Simulation summary

Formula; Functional; Remark; Theoretical electronic gap counting tail states [eV]
57.4SiO2–40MgO–2.6Al2O3 glass (mol%); HSE06; a learned potential made the glass; 5.488